At the PBEsol level, an isolated Mo adatom on H-covered Ru(0001) (1 ML H, fcc sites) (with any surface reaction taken into account) (remark: the same calculation in r2SCAN+rVV10 missed its lab check; it reacts with the surface, and a lower structure may well be missing) shows an E_bind vs. free atom (> 0 if bound) of 4.54 eV.
According to ωB97X-D3(BJ), the complex of Rh(SiH3)(CO)2 with CH3CHCH2 resulting from gas-phase silyl group transfer between Rh(CH2CHCH2)(CO)2 and SiH4 (S = 0) has a H-C internuclear distance for the bond formed in going from reactants to products of 1.10 Å and a Mayer bond order of the H–C bond formed in the reaction of 0.96.
At the ωB97M-V//r²SCAN+rVV10 level, the reaction O-H* + Ru(EtCp)2 → O-Ru(EtCp)* + EtCpH (Ru(EtCp)2 = bis(ethylcyclopentadienyl)ruthenium) on amorphous HfO2 with 6.7 OH/nm² (surface cell area 1.19 nm²) (remark: not checked against measurements; one patch of a glass that a learned potential made) shows an energy change of reaction from isolated reactants to adsorbed products of 0.14 eV, a reaction energy from the separated reactants to the separated products of 1.30 eV, a ΔE, separated reactants → separated products, annealed surface of 1.15 eV and a ΔE_des (gaseous product) of 1.15 eV.
According to r²SCAN+rVV10, the reaction O-[C8H11O2Si]* + HfCp(NMe2)3 → O-Hf(C5H5)(NMe2)2* + [C8H11O2Si]NMe2 (HfCp(NMe2)3 = (cyclopentadienyl)tris(dimethylamido)hafnium) at a full inhibitor layer of trimethoxy(phenyl)silane (bound by SiPh(OMe)3 + H* → SiC8H11O2* + CH4O; 2.1 per nm²), less one molecule per cell, on amorphous SiO2 with 4.1 OH/nm² (surface cell area 1.45 nm²) (remark: not checked against measurements; an unconfirmed saddle; one patch of a glass that a learned potential made; the reference layer relaxed to a lower form; the slab has a lower form) has a ΔE‡ relative to the separated reactants of 0.69 eV and a reaction barrier from the adsorbed state of 1.78 eV.
According to r2SCAN, an In atom (bonded to 6 O; 2.72 Å from the defect) at interstitial H (charge +1; as a hydroxyl; nearest metals Ga at 2.4 Å, In at 2.7 Å, Ga at 3.3 Å, Zn at 3.5 Å and Ga at 3.7 Å) in amorphous InGaZnO4 with a low mass density of 4.75 g cm⁻³ (remark: such values missed their lab check, which had only other elements; a learned potential made the glass) has a ¹¹⁵In quadrupolar coupling constant C_Q of -236 MHz and an electric-field-gradient (EFG) asymmetry η of 0.29.
According to r2SCAN, Ca3TlN (Pm-3m) has a cell length a of 4.915 Å.
According to optB88-vdW//rev-vdW-DF2, Ta(CH3C(CH2)CH3)Cl4* dissociation to TaCl4* and CH3C(CH2)CH3* on Al-terminated Al3Ta(110) (remark: the same calculation in rev-vdW-DF2 missed its lab check) has an activation barrier relative to the adsorbed reactant of 0.38 eV.
At the r2SCAN level, N occupying the oxygen site in a-Ga2O3 (3-fold O site, pre-defect bonds to Ga of 1.86/1.90/1.92 Å) (remark: a learned potential made the glass; not checked against measurements, and a related check on crystals missed; a single hole may be bound too weakly; one site in one model) shows a (0/+) defect level below the bottom of the conduction band of 1.22 eV, a (-/0) defect level below the bottom of the conduction band of 1.20 eV, a (0/+) defect level above the top of the valence band of 0.90 eV and a (-/0) defect level above the top of the valence band of 0.92 eV.
According to r²SCAN+rVV10, Bi_Mo in free-standing monolayer 2H-MoS2 (remark: not checked against measurements) has a formation energy when neutral (from solid Bi and bcc Mo) of 6.42 eV.
At the r²SCAN+rVV10 level, the band of the Si-Cl stretch of Cl bonded to Si (one mode per cell) at the reacting site after the step SiH2Cl2(g) → SiH2Cl* + Cl* (at two bonded surface atoms (bare Ge and bare Ge)) on otherwise H-covered Si(110) (1.3 nm² cell) (remark: not checked against measurements; this method's intensities are noisy on Si and Ge, and weak ones by twofold or more; the product may have lower forms) shows an integrated IR absorption intensity per cell, polarised along the surface normal of 27 km/mol.
At the ωB97M-V with measured sublimation enthalpies and rev-vdW-DF2's formation energy of the solid level, the reaction 6 Al(C2H5)3(g) + 1/2 [ScI3]2(g) → Al3Sc(s) + 3 Al(C2H5)2I(g) + 12 C2H4(g) + 6 H2(g) (remark: this method missed its lab check) shows a ΔH_r at 298 K of 9.49 eV.
According to DD-RSH-CAM, interstitial N in β-carborundum (remark: a lower state may be missing; this method missed its lab check) has a (+/2+) defect level above the top of the valence band of 0.62 eV, a (+/2+) defect level below the bottom of the conduction band of 1.82 eV, a (0/+) defect level above the top of the valence band of 1.29 eV and a (0/+) defect level below the bottom of the conduction band of 1.15 eV.
At the PBEsol + defect scattering theory level, a substitutional Rh impurity at the Ti site in titanium disilicide (TiSi2) (No. 70) (a < b < c axis setting) (remark: not checked against measurements) shows a Δρ_0,avg/c in the dilute limit of 32.2 μΩ cm per at.%.
At the rev-vdW-DF2 level, the surface reaction Me-amd(ads) + HCOOH(ads) → HMe-amd(ads) + HCOO(ads) on Ni(111) (HMe-amd: N,N'-dimethylacetamidine, Me-amd: N,N'-dimethylacetamidinate) shows a d_TS(O-H), breaking bond of 1.02 Å, a TS N···H distance (bond formation) of 1.84 Å, a rigid-slab imaginary frequency at the first-order saddle point, given as a positive number of 116 cm-1, a net charge on the adsorbate at the saddle point (Bader partitioning) of -0.67 e and a zero-point energy correction to the forward activation energy of -0.03 eV.
At the RPBE-D3//r²SCAN+rVV10 level, adsorbed H2O on hydroxylated bixbyite-type In2O3(111), 3.4 bridging OH/nm² (adsorbed as the whole molecule, 0.56 per square nanometre) (remark: not checked against measurements) shows an E_ads (negative for stable adsorption) of -0.84 eV.
At the RPBE//rev-vdW-DF2 level, further H atom added to Rh(111) with an existing H coverage of 10.2 atoms nm⁻² (supercell area of 1.57 nm²) (remark: the same calculation in rev-vdW-DF2 missed its lab check on clean surfaces) shows a formation energy E_f with respect to gaseous H2 of -0.33 eV.
According to r²SCAN+rVV10, polar orthorhombic (Pca21) ZrO2 ((101) film at -1% biaxial strain) has a Bader charge of Zr (average) of 2.69 e and a Bader charge of O (average) of -1.34 e.
At the r2SCAN level, an N dangling bond (backed by three Ga) near the interface of Al2O3 on GaN(0001) (1.1 Å into the GaN from interface 2, the N face, (000-1), of GaN against Al2O3, total charge 0, reaction: N-H → bare N + H on a nearby anion) (remark: one path at one site in one model; the end is hardly a minimum; only H's modes are counted, with one too many at the saddle; not checked against measurements) shows a ZPE correction to E_a,fwd with ordinary hydrogen (protium) of -0.115 eV, a change in forward barrier height due to zero-point energy, deuterated of -0.081 eV, a ZPE correction to the reverse activation energy (H) of -0.075 eV, a zero-point energy correction to the reverse barrier for deuterium of -0.053 eV, a reaction-energy shift from zero-point motion for ¹H of -0.039 eV and a ZPE correction to the reaction energy (D) of -0.028 eV.
At the transition-state theory on r²SCAN+rVV10 level, tricarbonyl(trimethylenemethane)ruthenium adsorbed on a full inhibitor layer of acetylacetone (enol) (bound by Hacac + OH* → C5H7O2* + H2O; 3.6 per nm²) on amorphous Al2O3 with 7.2 OH/nm² (surface cell area 1.11 nm²) (remark: not checked against measurements; one patch of a glass that a learned potential made; the slab has a lower form; with estimated vibrations) shows a log10 k_des (k_des in s⁻¹) for desorption of the intact molecule at 150 °C of 12.0.
At the r2SCAN level, an O atom (bonded to 2 In and 2 Zn; 2.75 Å from the defect) at interstitial H (charge -1; as H on metal; nearest metals In at 1.8 Å, Zn at 2.3 Å, Zn at 2.6 Å, Zn at 2.7 Å and In at 3.2 Å) in amorphous indium-zinc oxide (1:1 In:Zn) (remark: not checked against measurements; a learned potential made the glass; usually not the lowest form at this charge; without the cell's charged background, about 0.2 eV higher per unit of positive charge; with the core hole its sign may differ) shows an O 1s binding energy shift in the initial-state approximation, relative to the O mean in the pristine film of 0.51 eV and a ΔE_B(O 1s, initial state) with respect to the same site in the defect-free cell of -0.02 eV.
According to PBE0-D3(BJ)//ωB97X-D3(BJ), the gas-phase dissociative ionization e⁻ + Zr(NMe2)(OH)3 → Zr(NMe2)(OH)2 + OH⁺ + 2 e⁻ (remark: not checked against measurements) has a thermodynamic energy threshold E_thr at 0 K of 18.13 eV.
At the DD-PBE0 on HSE06 geometries level, a complex of a substitutional Al impurity at the Ti site and a missing O atom in rutile titania (charge 0, spin 1/2, about C1 symmetry, nucleus: O with 2 Ti at 1.81 to 2.08 Å and 1 Al at 1.86 Å, 2.08 Å from the atom with the most spin) shows a ¹⁷O A_iso of 2.90 MHz, an axial component of the ¹⁷O hyperfine tensor, (A∥ − A_iso)/2 of -0.99 MHz, a C_Q(¹⁷O) of 1.88 MHz and a local spin population from Voronoi analysis of 0.009 electrons.
According to PBE0-D3(BJ)//ωB97X-D3(BJ), the gas-phase dissociative electron attachment e⁻ + InCl3(PMe3) → InCl2(PMe3)⁻ + Cl (remark: not checked against measurements) has a thermodynamic energy threshold E_thr at 0 K of 1.57 eV.
According to r2SCAN, an O atom (bonded to 1 In, 1 Ga and 2 Zn; 2.65 Å from the defect) at interstitial H (charge -1; as H on metal; nearest metals Ga at 1.6 Å, Zn at 2.0 Å, Ga at 2.6 Å, Ga at 2.9 Å and Ga at 3.0 Å) in amorphous In-Ga-Zn oxide (In:Ga:Zn = 1:3:2) (remark: not checked against measurements; a learned potential made the glass; usually not the lowest form at this charge; without the cell's charged background, about 0.2 eV higher per unit of positive charge; with the core hole its sign may differ) has an O 1s binding energy shift in the initial-state approximation, relative to the O mean in the pristine film of -0.21 eV and a ΔE_B(O 1s, initial state) with respect to the same site in the defect-free cell of -0.03 eV.